* InGa3S4 in P3m1: PET-OMat-S (machine-learned potential) (remark: doubtful: it includes the strain energy of another functional's geometry) ΔHf -0.6 eV per atom
* InS in C2/m: r²SCAN+D3(BJ) ΔHf -0.8 eV per atom [experiment: InS (Pnnm): formation enthalpy -133.9 kJ/mol (298 K)]
* alpha-cristobalite SiO2 in P41212: DFT (PBE) (remark: doubtful: it includes the strain energy of another functional's geometry) ΔHf -2.6 eV per atom [experiment: formation enthalpy -906 kJ/mol, or -3.13 eV/atom (α-cristobalite, 298 K)]
* In2TeSe in P3m1: MACE-MPA-0+D3(BJ) (machine-learned potential) ΔHf -0.4 eV per atom
* AuIn3 in P63/mmc: PET-OMat-S (machine-learned potential) ΔHf -0.1 eV per atom
* NaYBi6 in P4/mmm: PET-OMAD-S (machine-learned potential) ΔHf -0.3 eV per atom
* Cs2SeBrF6 in Fm-3m: DFT (PBEsol) ΔHf -2.0 eV per atom
* Hf3TiC4 in P4/mmm: PET-MAD-S 1.6 (machine-learned potential) ΔHf -1.1 eV per atom
* CaIn2Te4 in I-4: AM05 ΔHf -0.6 eV per atom
* BaCr2F8 in I422: PBE+U ΔHf -3.1 eV per atom
* TiRu3O8 in C2/m: DFT (r2SCAN) ΔHf -1.7 eV per atom
* AlB3N2P2 in P3m1: SevenNet-0 (machine-learned potential) ΔHf -0.5 eV per atom
* HfWN2 in P3m1: DFT (r2SCAN) ΔHf -0.8 eV per atom
* Hg2Zn2SeSTe2 in Pmm2: DFT-LDA ΔHf -0.3 eV per atom
* Sc2InGaO6 in P-6m2: MACE-MPA-0 (machine-learned potential) ΔHf -2.7 eV per atom
* WTeMo2O12 in Imm2: DFT (r2SCAN) (remark: doubtful: it includes the strain energy of another functional's geometry) ΔHf -1.8 eV per atom